Calculated properties

Calculations on monoclinic Al₂Cd₃GaSb₃Te₃ (Cm, no. 8) with LDA yield a hole conductivity effective mass (directional harmonic mean) of 0.089 m_e.
With LMBJ, we obtain for tetragonal Ca₂ClO₃Sc (P4/nmm, no. 129) a hole conductivity effective mass (directional harmonic mean) of 1.832 m_e.
Calculations on orthorhombic Cl₃FRb₂V (Immm, no. 71) with r2SCAN+D3(BJ) (remark: not the ground state) yield a hole conductivity effective mass (directional harmonic mean) of 2.526 m_e and a max. atomic spin moment ms of 2.397 Bohr magnetons.
Calculations on rhombohedral InS₂Sc (R3m, no. 160) with r²SCAN yield a hole conductivity effective mass (directional harmonic mean) of 0.316 m_e.
With rVV10, we obtain for monoclinic HfS₅SeSn₂ (Cm, no. 8) (remark: doubtful: the gap is so narrow that the bands may be inverted) a hole conductivity effective mass (directional harmonic mean) of 0.479 m_e.
Calculations on trigonal B₂GaP₂Sb (P3m1, no. 156) with r²SCAN yield a hole conductivity effective mass (directional harmonic mean) of 0.230 m_e.
With mBJ, we obtain for cubic HgMg₃Se₄ (P4̄3m, no. 215) a hole conductivity effective mass (directional harmonic mean) of 0.561 m_e.
Calculations on Ca6HfSe5S3 (Fmm2) with PBEsol yield a hole conductivity effective mass (directional harmonic mean) of 0.498 m_e, a Voigt–Reuss–Hill shear modulus of 32.24 GPa, a Young's modulus (Voigt–Reuss–Hill average) of 79.21 GPa, an ω_max(Γ) of the simulation cell of 280.4 cm^-1, a mixing energy relative to Ca₆HfS₈ and Ca₆HfSe₈ in the Fm3̄m structure of 9.350 meV atom⁻¹ and a ν (Hill average) of 0.228.
Calculations on rhombohedral AlO₄ScZn (R3m, no. 160) with mTASK (remark: doubtful) yield a hole conductivity effective mass (directional harmonic mean) of 1.869 m_e.
With vdW-DF3-opt1, we obtain for orthorhombic O₄SiTi (Cmmm, no. 65) a hole conductivity effective mass (directional harmonic mean) of 1.779 m_e, a Voigt–Reuss–Hill shear modulus of 147.3 GPa, a Young's modulus (Voigt–Reuss–Hill average) of 370.9 GPa, a ν (Hill average) of 0.259 and a speed of sound (longitudinal, polycrystalline) of 10.35 km/s.
With WC, we obtain for trigonal Se₂Sr₃Te (P3̄m1, no. 164) a hole conductivity effective mass (directional harmonic mean) of 0.435 m_e.
Calculations on monoclinic AlCl₆Lu (C2, no. 5) with rVV10 (remark: doubtful) yield a hole conductivity effective mass (directional harmonic mean) of 1.725 m_e.
With AM05, we obtain for hexagonal BBiCa₃O₃ (P6₃/mmc, no. 194) a hole conductivity effective mass (directional harmonic mean) of 0.464 m_e.
Calculations on monoclinic AcRb₂S₄Y (P2/m, no. 10) with PBEsol yield a hole conductivity effective mass (directional harmonic mean) of 0.640 m_e, a Voigt–Reuss–Hill shear modulus of 24.08 GPa, a Young's modulus (Voigt–Reuss–Hill average) of 60.51 GPa, a ν (Hill average) of 0.256 and a speed of sound (longitudinal, polycrystalline) of 4.098 km/s.
Calculations on CuAl2AsSe2 (I-4m2) with r²SCAN yield a hole conductivity effective mass (directional harmonic mean) of 0.450 m_e.
Calculations on MgCdZnS3 (Cm) with PBEsol+U yield a hole conductivity effective mass (directional harmonic mean) of 0.467 m_e.
With LDA+U, we obtain for trigonal O₂Pd (P3̄m1, no. 164) a hole conductivity effective mass (directional harmonic mean) of 2.967 m_e.
With r²SCAN, we obtain for hexagonal O₉Pb₃SrTa₂ (P6₃/m, no. 176) a hole conductivity effective mass (directional harmonic mean) of 1.044 m_e and an ω_max(Γ) of the simulation cell of 809.1 cm^-1.
Calculations on orthorhombic Al₂BaSe₂Te₂ (Pnc2, no. 30) with r²SCAN (remark: doubtful) yield a hole conductivity effective mass (directional harmonic mean) of 0.648 m_e.
Calculations on orthorhombic HgMgS₂ (Pmc2₁, no. 26) with HSE06 yield a hole conductivity effective mass (directional harmonic mean) of 0.580 m_e.
Calculations on tetragonal H₂LaO₂Y (P4̄m2, no. 115) (superlattice period 1 + 1) with LDA yield a hole conductivity effective mass (directional harmonic mean) of 1.411 m_e, a Voigt–Reuss–Hill shear modulus of 68.59 GPa, a Young's modulus (Voigt–Reuss–Hill average) of 174.9 GPa, a ν (Hill average) of 0.275, a speed of sound (longitudinal, polycrystalline) of 6.301 km/s and an isotropic aggregate VS of 3.512 km/s.
With SG4, we obtain for orthorhombic Al₂InN₅Sc₂ (Imm2, no. 44) (remark: doubtful) a hole conductivity effective mass (directional harmonic mean) of 1.093 m_e.
With LDA, we obtain for rhombohedral H₄Lu₂Te (R3̄m, no. 166) (remark: doubtful: the gap is so narrow that the bands may be inverted) a hole conductivity effective mass (directional harmonic mean) of 0.074 m_e.
With r2SCAN+D3(BJ)-ATM, we obtain for tetragonal AlCa₃FO₄ (I4/mcm, no. 140) a hole conductivity effective mass (directional harmonic mean) of 1.834 m_e.
With PBEsol, we obtain for rhombohedral BGa₃P₄ (R3m, no. 160) a hole conductivity effective mass (directional harmonic mean) of 0.230 m_e, a Voigt–Reuss–Hill shear modulus of 60.23 GPa, a Young's modulus (Voigt–Reuss–Hill average) of 149.4 GPa, a second-order elastic constant C11 of 174.1 GPa and a second-order elastic constant C12 of 54.80 GPa.
Calculations on monoclinic GeMg₄S₃Se₂ (Cm, no. 8) with TASK yield a hole conductivity effective mass (directional harmonic mean) of 0.175 m_e.
Calculations on monoclinic Li₂LuSe₄Y (P2/m, no. 10) with r²SCAN yield a hole conductivity effective mass (directional harmonic mean) of 0.708 m_e.
With r²SCAN, we obtain for tetragonal CaCsSb (P4/nmm, no. 129) a hole conductivity effective mass (directional harmonic mean) of 2.542 m_e.
With PBEsol, we obtain for cubic Br₂CsK (Fm3̄m, no. 225) a hole conductivity effective mass (directional harmonic mean) of 1.127 m_e, a Voigt–Reuss–Hill shear modulus of 6.77 GPa, a Young's modulus (Voigt–Reuss–Hill average) of 17.90 GPa, a second-order elastic constant C11 of 35.28 GPa and a second-order elastic constant C12 of 7.42 GPa.
Calculations on SrPb4Se4S (Immm) with r²SCAN yield a hole conductivity effective mass (directional harmonic mean) of 0.200 m_e, an ω_max(Γ) of the simulation cell of 188.9 cm^-1 and a mixing energy relative to SrPb₄Se₅ and SrPb₄S₅ in the Immm structure of 2.068 meV atom⁻¹.
Calculations on Si2AsN3 (P21) with r²SCAN yield a hole conductivity effective mass (directional harmonic mean) of 0.790 m_e.
With PBEsol, we obtain for tetragonal Cs₂HgSe₄Si (I4̄2m, no. 121) a hole conductivity effective mass (directional harmonic mean) of 0.684 m_e, a Voigt–Reuss–Hill shear modulus of 8.52 GPa, a Young's modulus (Voigt–Reuss–Hill average) of 22.58 GPa, a second-order elastic constant C11 of 35.04 GPa and a second-order elastic constant C12 of 12.39 GPa.